Calculated properties

Within PBEsol ΔSCF on r2SCAN+rVV10 geometries, a surface Ir atom (bonded to 9 Ir, and to C of the adsorbate; 0.2 Å above the adsorbate-free surface's top heavy atom) beside intact adsorbed CoCp(CO)2 on bare Ir(111) slab (coverage 0.98 per nm²) (remark: its lab check passed, but had no case like this; partly dissociated, with a bond stretched by over 18%; at best metastable, as a reacted form is lower) is found to have an Ir 4f7/2 BE (vs. E<sub>F</sub>, one-point calibration to experiment) of 60.83 eV and a XPS chemical shift of Ir 4f7/2 from the substrate component of 0.03 eV.